formula & space group & method & heat of formation [eV atom⁻¹] \\
\hline
ordered Hf$_{0.5}$Zr$_{0.5}$Ge$_{0.5}$Si$_{0.5}$O$_4$ & I$\bar{4}$ & SevenNet-l3i5+D3(BJ) (machine-learned potential) & -2.89 \\